First-principles data

orthorhombic YLuTa$_2$N$_4$O$_2$ in Fmm2 | vdW-DF-cx | CBM effective mass 0.44 m0
TlPbI2Br in Pmmm, at 0.5 GPa | r2SCAN | CBM effective mass 0.59 m0